DFT results

1. pristine W(100), one impact of a neutral 25 eV He atom, incident along the normal, on a line that passes 0.81 Å from W at the top and 1.67 Å from W 1.5 Å below the top, slab at 0 K, at the moment of the greatest force on the projectile: RPBE on r2SCAN geometries (remark: not checked against measurements; one trajectory, not a mean) PE vs. resting slab + distant projectile 22.17 eV
2. H2S adsorbed on a-Si2N2O (1.7 NH2 nm⁻², 3.4 OH nm⁻², 3.4 NH nm⁻²), molecular adsorbate, areal density 0.85 nm⁻²: r2SCAN+rVV10 (remark: one small patch, and a learned potential made the glass; the surface is metastable, as it has a lower form) minimum H-bond length, adsorbate S-H···N (H···acceptor distance) 2.22 Å, maximum adsorption-induced S–H bond length change 0.016 Å
3. H-transfer step from adsorbed CH3OH to the Pt(111) surface, CH3OH* → CH3O* + H*: RPBE//rev-vdW-DF2 (remark: not checked against measurements) ΔrE for separately adsorbed species 0.85 eV
4. interstitial H near the Si(001)/Si2N2O interface, 4.3 Å from interface 2 in a-Si2N2O, bonded to 1 N for q = +1 and to 2 Si for q = -1: r2SCAN meta-GGA (remark: one site in one model; shallow levels aren't counted) stable charge q for EV ≤ EF ≤ EC of Si 1 e
5. gas-phase reaction Si(NEt2)4 + H2O → Si(NEt2)3(OH) + HNEt2: transition-state theory on PBE0-D3(BJ) (remark: not checked against measurements; the barrier from the reactants' complex may be much higher) log10 of the effective first-order rate constant in s⁻¹ for 100 Pa of coreactant at 200 °C -11.0, log10 of the effective first-order rate constant in s⁻¹ for 100 Pa of coreactant at 300 °C -8.7, log10 of the effective first-order rate constant in s⁻¹ for 100 Pa of coreactant at 400 °C -7.2
6. low-density amorphous structure of InGaZnO4 at 5.53 grams per cubic centimetre, O atom (bonded to 1 In, 1 Ga and 1 Zn; 3.09 Å from the defect) at an O vacancy holding one H (charge -1; as H on metal; the missing O was bonded to 1 Ga and 3 Zn; nearest metals Zn at 2.0 Å, Ga at 2.2 Å, Zn at 2.5 Å, Zn at 2.5 Å and Zn at 2.7 Å): HSE06 on r2SCAN geometries (remark: such values missed their lab check; a learned potential made the glass; it may ionize in a larger cell; metals trap two of the electrons, and in HSE06 such forms are almost never as stable as charge +1) ¹⁷O C_Q 5.13 MHz
7. bare Al(111) surface, Cl atom (bonded to B) of intact adsorbed BCl3, surface concentration Γ = 0.91 nm⁻²: PBEsol ΔSCF on r2SCAN+rVV10 geometries (remark: not checked against measurements) Cl 2p3/2 BE shift (after adding the work function of the surface without adsorbates, reference: Cl attached to B in BCl3 vapor) -3.49 eV
8. the gas-phase dissociation Rh(acac)3 → Rh(acac)2 + acac, acac: acetylacetonato: B2GP-PLYP-D3(BJ)//ωB97X-D3(BJ) (remark: not checked against measurements) bond dissociation energy D_0 3.13 eV
9. AlN(10-10), with one F on each top Al and one H on each top N, etch step *AlF + HF(g) → *AlF-F + H (on 1 N) (HF splitting its H-F bond), 0.93 nm² cell: r2SCAN+rVV10 (remark: the saddle covers only a later part of the step; charges from the smooth valence density) net Bader charge on the N atom involved in the reaction at the transition state -2.31 e, net Bader charge on the Al atom involved in the reaction at the transition state 2.46 e, net Bader charge on the F atom involved in the reaction at the transition state -0.80 e, net Bader charge on the H atom involved in the reaction at the transition state 0.65 e
10. the aqueous conversion of [Mo(OH)4(H2O)2] (distorted octahedral, triplet) to [Mo(OH)4(H2O)] (trigonal bipyramidal, triplet), balanced by liquid water: ωB97M-V/SMD//B3LYP-D4 with no outer waters (remark: not checked against measurements) standard-state Gibbs free energy change (25 °C) -6.7 kJ mol⁻¹
11. amorphous In-Ga-Zn-O (In:Ga:Zn = 2:1:1), O atom (bonded to 3 In; 3.16 Å from the defect) at an O vacancy holding one H (charge -1; as H on metal; the missing O was bonded to 3 In and 1 Zn; nearest metals Zn at 1.9 Å, In at 2.2 Å, In at 2.2 Å, In at 2.8 Å and Zn at 3.5 Å): HSE06 on r2SCAN geometries (remark: such values missed their lab check; a learned potential made the glass; it may ionize in a larger cell; metals trap two of the electrons, and in HSE06 such forms are almost never as stable as charge +1) ¹⁷O C_Q 5.33 MHz
12. gas-phase dissociative ionization e⁻ + Sc(SiMe3)Cl2 → Sc(SiMe3)Cl + Cl⁺ + 2 e⁻: ωB97M-V//ωB97X-D3(BJ) (remark: not checked against measurements) 0 K thermochemical threshold energy 18.16 eV
13. F-substituted SnO2 (P42/mnm, 1.56% of the O sublattice, dopant concentration 8.6×10²⁰ cm⁻³), neutral dopants in a periodic supercell, undoped r2SCAN lattice parameters, without SOC: LAK on r2SCAN geometries (remark: the same calculation in HSE06 missed its lab check) optical bandgap increase with EF raised rigidly in the undoped host bands to give the same electron count 1.238 eV, rigid-band electron optical effective mass of the undoped host at equal carrier density 0.381 mₑ, bare plasma energy for the same number of electrons in the rigid bands of the undoped host 1.77 eV
14. bixbyite In2O3 (Ia-3), N on O's site, charge -1, C1 symmetry, atom: the defect's N, with 4 In as neighbours: r2SCAN meta-GGA largest wavenumber from the one-atom partial Hessian (rest of the lattice frozen) 668 cm⁻¹, second-highest vibrational wavenumber from the single-atom partial Hessian (all other atoms frozen) 527 cm⁻¹, lowest principal Einstein frequency of the atom with the rest of the lattice held fixed 507 cm⁻¹
15. HfSi(210) slab (bulk axes b < c < a) with a layer of Cl adatoms on its Si-terminated surface, A = 1.07 nm²: harmonic free energies on r2SCAN+rVV10//rev-vdW-DF2 (remark: not checked against measurements; rough, and ignores reactions; a lower bound, as no denser layer was counted) equilibrium adsorbate coverage at 300 °C, p(Cl2) = 10 Pa 9.4 per nm², equilibrium adsorbate coverage at 400 °C, p(Cl2) = 10 Pa 9.4 per nm²
16. gaseous SbH2Br, name: bromodihydridoantimony: ωB97M-V//ωB97X-D3(BJ) E(cation//rearranged cation) − E(cation//neutral) -0.62 eV, energy change on structural relaxation of the anion after vertical electron attachment -0.88 eV
17. gaseous ZrF⁻, triplet, anion of: zirconium monofluoride: r2SCAN-D4//ωB97X-D3(BJ) (remark: the singlet is spin-contaminated, so the true gap is probably about twice this) E(singlet) − E(triplet) 0.14 eV
18. NH3 on Ir(111) with 7.8 preadsorbed O atoms per nm², A = 1.03 nm²: optB88-vdW//rev-vdW-DF2 (remark: the same calculation in rev-vdW-DF2 missed its lab check on clean surfaces) surface binding energy of the adsorbate, Eb (negative if bound) -1.19 eV, change in adsorption energy relative to the clean surface (positive = weaker binding) 0.08 eV
19. antipolar o-ZrO2 (Pbca) with 12.5% Dy cation substitution compensated by 3.12% vacancies on the O sublattice, fully relaxed Zr28Dy4O62 supercell, one special quasi-random structure: HSE06 on r2SCAN+rVV10 geometries (remark: not checked against measurements; a more distorted form of the stress-free polar phase is lower) total energy relative to the ferroelectric orthorhombic phase (Pca21) -12.1 meV per formula unit
20. the gas-phase dissociative electron attachment e⁻ + SnMeBr → SnBr⁻ + CH3: r2SCAN-D4//ωB97X-D3(BJ) (remark: not checked against measurements) 0 K thermochemical threshold energy 0.64 eV
21. NbC (Fm-3m), vacancy-assisted tungsten migration, replacing niobium, with a niobium-site vacancy as its partner: r2SCAN meta-GGA Bader charge of W in the lowest-energy configuration 1.75 e, W magnetic moment in the lowest-energy configuration 0.0 μB, relaxation volume in the lowest-energy state -5.2 Å^3, shortest W–C interatomic distance in the most stable configuration 2.10 Å
22. gas-phase dissociative electron attachment e⁻ + SiMe3(O2CH) → SiMe2(O2CH) + CH3⁻: CCSD(T)//ωB97X-D3(BJ) (remark: not checked against measurements) 0 K thermochemical threshold energy 3.89 eV
23. pair of neutral Rb and Sb atoms in vacuum, lowest-lying state found, central collision (b = 0), energy in the centre-of-mass frame: scalar-relativistic Hartree-Fock (remark: not checked against measurements) minimum approach distance at an energy of 1000 eV 0.693 Å, minimum approach distance at an energy of 3000 eV 0.4856 Å
24. reaction Rh(cyclo[CH2CH2CHCHCH2CHCHCH])(Cp)* → Rh(Cp)* + cyclo[CH2CH2CHCHCH2CHCHCH]* on Rh(111): rev-vdW-DF2 (remark: this method puts whole depositions too far uphill; a bond is so stretched that an adsorbate may be little more than its pieces) ΔrE for separately adsorbed species -0.26 eV
25. the gas-phase dissociation SiH2ClI⁻ → SiH2I⁻ + Cl: ωB97M-V//ωB97X-D3(BJ) (remark: not checked against measurements) fragmentation energy at 0 K 3.14 eV
26. Ti5Si3 (P63/mcm), V_Ti-V_Si divacancy: RPBE + transition-state theory with r2SCAN vibrations (remark: the same calculation in r2SCAN missed its lab check on diffusion in compounds; uses lower magnetic states in which it wasn't relaxed) base-10 logarithm of the c-axis defect diffusivity in cm²/s at 300 °C -11.5
27. F in place of one Si atom 4.5 Å below the Si-terminated hexagonal MoSi2(10-11) surface, F shifts off the site during geometry optimization: BEEF-vdW on rescaled rev-vdW-DF2 geometries (remark: the same calculation in rev-vdW-DF2 missed its lab check on pure metals) substitution energy ΔE_sub (F source: HF gas minus 0.5 H2, Si sink: solid Si) 3.47 eV
28. Al0.67Sc0.33N (wurtzite), Ge content 6.25% of cation sites, compensating cation vacancies 2.08% of cation sites, fully relaxed Al28Sc16Ge3N48 supercell, one special quasi-random structure: r2SCAN+rVV10 (remark: this method missed its lab check) ε∞,⊥ 5.07, electronic dielectric constant along [0001] 5.27
29. monoclinic HfO2 (P21/c), Ta on Hf's site, charge -1, spin 1, about C1 symmetry, nucleus: O with 2 Hf at 2.00 to 2.07 Å and 1 Ta at 2.11 Å, 2.11 Å from the atom with the most spin: DD-PBE0 on HSE06 geometries ¹⁷O Fermi contact term 3.33 MHz, A_dip(¹⁷O) (A∥ = A_iso + 2A_dip) -1.73 MHz, eQV_zz/h at the ¹⁷O nucleus -1.58 MHz, net unpaired spin inside the atomic Voronoi polyhedron 0.085 electrons
30. densified form of amorphous SiO2, one H2O molecule, single-cell bottleneck in a ring containing 7 silicon and 7 oxygen atoms, center-to-nearest-atom distance 2.16 Å in the pristine glass, closest approach 1.87 Å between H and O: r2SCAN+rVV10 (remark: not checked against measurements; the glass is a bond-switching model; a lower path may be missing) ETS − E_gas for permeation (TS: highest point of the easiest path through the glass, gas: free-gas reference state) 0.66 eV, percolation barrier for diffusion through the glass, measured from the deepest site 1.11 eV, ZPVE contribution to the permeation energy barrier 0.11 eV
31. PtF4 + F⁺ + 2e⁻ channel in the electron ionization of gas-phase PtF5: B2GP-PLYP-D3(BJ)//ωB97X-D3(BJ) (remark: not checked against measurements) 0 K thermochemical threshold energy 18.68 eV
32. the gas-phase reaction TiH4 → TiH3 + H: r2SCAN-D4//PBE0-D3(BJ) (remark: not checked against measurements) bond dissociation energy at 298 K (as an enthalpy) 241.4 kJ mol⁻¹